Computed values

Calculations on Ta substituting for Hf (site 2 of 3) in Hf5Zr (space group P-6m2) (1 in 20) with GGA-PBEsol yield a cell parameter a of 3.150 Å, a unit cell dimension c of 15.06 Å, a mean distance between the dopant and its 12 nearest neighbours of 3.106 Å and a volume change per atom of -0.808 %.
With PBE+D3(BJ), we obtain for trigonal InGa$_{3}$SeS$_{3}$ (space group P3m1) a cell parameter a of 3.712 Å and a unit cell dimension c of 15.78 Å.
With GGA-PBEsol, we obtain for Ge at the Ga position (GeGa) in trigonal LiPdGaCl$_{6}$ (lithium palladium gallium chloride) (space group P$\bar{3}$1c) (1-in-4 replacement) a cell parameter a of 6.095 Å, a unit cell dimension c of 11.00 Å, a mean distance between the dopant and its 6 nearest neighbours of 2.394 Å and a volume change per atom of 0.727 %.
With PBE+D3(BJ), we obtain for trigonal In$_{2}$SeS (space group P3m1) a cell parameter a of 3.956 Å and a unit cell dimension c of 32.95 Å.
Calculations on Zn at the Ga position (ZnGa) in trigonal GaAl$_{5}$N$_{6}$ (gallium aluminum nitride) (space group P3m1) (1-in-4 replacement) with GGA-PBEsol yield a cell parameter a of 3.120 Å, a unit cell dimension c of 15.12 Å, a mean distance between the dopant and its 4 nearest neighbours of 1.987 Å and a volume change per atom of 0.125 %.
Calculations on Ga at the Si position (GaSi) in orthorhombic SnSi (tin silicide) (space group Pmma) (with 12.5% gallium) with GGA-PBE yield a cell parameter a of 4.084 Å, a lattice parameter b of 4.347 Å, a unit cell dimension c of 6.271 Å, a mean distance between the dopant and its 4 nearest neighbours of 2.525 Å and a volume change per atom of 0.488 %.
Calculations on monoclinic MgCdSTe (space group Cm) (biaxially strained by -0.5% in the ordered crystal's own (11$\bar{2}$0) plane) with GGA-PBE yield a cell parameter a of 7.495 Å, a lattice parameter b of 4.368 Å and a unit cell dimension c of 7.576 Å.
Experimentally, InSb (cubic, F-43m) has a density of 5.775 g/cm³ (300 K). With GGA-PBE, we obtain for beta-tin-type InSb (space group I-4m2) a cell parameter a of 5.923 Å, a unit cell dimension c of 3.231 Å, a calculated density of 6.930 g/cm3, a ⟨d$_{NN}$⟩ of 3.070 Å and a shortest nearest-neighbor distance of 3.070 Å.
With r2SCAN meta-GGA, we obtain for N at the O position (NO) (site 6 of 6) in monoclinic K$_{3}$TaNb$_{2}$O$_{9}$ (potassium tantalum niobium oxide) (space group Cm) (with 5.56% nitrogen) a cell parameter a of 5.680 Å, a lattice parameter b of 5.686 Å, a unit cell dimension c of 12.10 Å, a mean distance between the dopant and its 2 nearest neighbours of 2.057 Å and a volume change per atom of 0.840 %.
Calculations on hexagonal TaNb$_{2}$N$_{3}$ (tantalum niobium nitride) (space group P$\bar{6}$m2) with GGA-PBEsol yield a cell parameter a of 2.931 Å and a unit cell dimension c of 8.585 Å.
Calculations on Sb at the Pb position (SbPb) in rhombohedral PbSnTe$_{2}$ (lead tin telluride) (space group R$\bar{3}$m) (with 25% antimony) with GGA-PBE yield a cell parameter a of 4.567 Å, a unit cell dimension c of 22.41 Å, a mean distance between the dopant and its 6 nearest neighbours of 3.202 Å and a volume change per atom of -1.300 %.
Calculations on Cl substituting for Br in Cs2AgInBr6 (space group I4/mmm) (1 in 18) with GGA-PBE yield a cell parameter a of 7.915 Å, a unit cell dimension c of 11.17 Å, a mean distance between the dopant and its 2 nearest neighbours of 2.740 Å and a volume change per atom of -0.663 %.
With PBE+D3(BJ), we obtain for I at the S position (IS) (site 1 of 3) in trigonal Hf$_{2}$ZrS$_{6}$ (hafnium zirconium sulfide) (space group P$\bar{3}$m1) (1-in-24 replacement) a cell parameter a of 3.614 Å, a unit cell dimension c of 17.55 Å, a mean distance between the dopant and its 3 nearest neighbours of 2.924 Å and a volume change per atom of 1.973 %.
Calculations on Hf at the Nb position (HfNb) (site 1 of 2) in orthorhombic TaNb$_{2}$BiO$_{10}$ (tantalum niobium bismuth oxide) (space group Amm2) (1-in-4 replacement) with GGA-PBE yield a cell parameter a of 7.359 Å, a lattice parameter b of 7.341 Å, a unit cell dimension c of 9.754 Å, a mean distance between the dopant and its 5 nearest neighbours of 2.012 Å and a volume change per atom of 3.998 %.
With DFT-LDA, we obtain for orthorhombic Y$_{3}$Sc$_{5}$N$_{8}$ (yttrium scandium nitride) (space group Cmm2) a cell parameter a of 6.475 Å, a lattice parameter b of 9.200 Å and a unit cell dimension c of 6.497 Å.
Calculations on orthorhombic TiVO$_{4}$ (titanium vanadium oxide) (space group Cmmm) with GGA-PBE yield a cell parameter a of 6.516 Å, a lattice parameter b of 6.576 Å, a unit cell dimension c of 2.903 Å, a calculated density of 4.346 g/cm3, a ⟨d$_{NN}$⟩ of 1.935 Å and a shortest nearest-neighbor distance of 1.926 Å.
With GGA-PBE, we obtain for Ga5AlAs6 (space group C222) a cell parameter a of 5.763 Å, a lattice parameter b of 17.29 Å and a unit cell dimension c of 5.763 Å.
With DFT-LDA, we obtain for tetragonal TiNiSi$_{2}$ (titanium nickel silicide) (space group P4/mmm) a cell parameter a of 3.749 Å and a unit cell dimension c of 3.465 Å.
With PBE+D3(BJ), we obtain for trigonal Mo$_{2}$V$_{2}$S$_{5}$Se$_{3}$ (space group P3m1) a cell parameter a of 3.195 Å and a unit cell dimension c of 24.22 Å.
With GGA-PBEsol, we obtain for Sc at the Hf position (ScHf) in hexagonal intermetallic HfZr (space group P$\bar{6}$m2) (1-in-18 replacement) a cell parameter a of 3.174 Å, a unit cell dimension c of 5.053 Å, a mean distance between the dopant and its 12 nearest neighbours of 3.159 Å and a volume change per atom of 0.141 %.
Calculations on monoclinic HfZrTi$_{2}$O$_{8}$ (hafnium zirconium titanium oxide) (space group P2) with GGA-PBEsol yield a cell parameter a of 4.775 Å, a lattice parameter b of 5.612 Å and a unit cell dimension c of 5.011 Å.
Calculations on vanadium at the Mo position in orthorhombic W$_{2}$MoSi$_{6}$ (tungsten molybdenum silicide) (space group C222) (1-in-4 replacement) with DFT-LDA yield a cell parameter a of 4.554 Å, a lattice parameter b of 7.902 Å, a unit cell dimension c of 6.514 Å, a mean distance between the dopant and its 10 nearest neighbours of 2.561 Å and a volume change per atom of -0.486 %.
With r2SCAN meta-GGA, we obtain for Ge at the P position (GeP) (site 5 of 5) in trigonal Ga$_{6}$P$_{5}$As (space group P3m1) (with 20% germanium) a cell parameter a of 3.864 Å, a unit cell dimension c of 19.55 Å, a mean distance between the dopant and its 4 nearest neighbours of 2.482 Å and a volume change per atom of 2.012 %.
Calculations on P at the Ge position (PGe) in cubic Sn$_{3}$SiGe$_{4}$ (space group P$\bar{4}$3m) (with 6.25% phosphorus) with GGA-PBE yield a cell parameter a of 6.056 Å, a mean distance between the dopant and its 4 nearest neighbours of 2.594 Å and a volume change per atom of 0.103 %.